Crystal; Symmetry; Method; Result
(1-11)-oriented Lu2Ta3ReRu8OsSn5 surface; P1; DFT-r2SCAN; E_surf 2.32 J/m^2
In2B3; P-3m1; DFT-r2SCAN; "density 5.64 g cm⁻³; E_coh 4.60 eV atom⁻¹; density of states at the Fermi energy 0.20 per eV per atom"